compound	space group	system	theory	density of states within about 0.2 eV of the Fermi level [states/eV per atom]
ScHfNi	Pnma	(001) surface, slab thickness = 7.6 Å	mBEEF	1.054